Calculated properties

According to HSE06, Cd substituting for Pd in pyrite-type PdN2 [Pa-3] (25% Cd) has a computed max. energy gap near EF of 0.370 eV and a computed ε(lowest unoccupied) − ε(highest occupied) of 0.000 eV.
At the HSE12 level, a S atom occupying an O lattice site in β-PbO₂ [P4₂/mnm, No. 136] (1 in 16) shows a computed max. energy gap near EF of 0.484 eV and a computed ε(lowest unoccupied) − ε(highest occupied) of 0.484 eV. In experiments on undoped PbO2 (β, P42/mnm), the optical gap is 1.7 eV.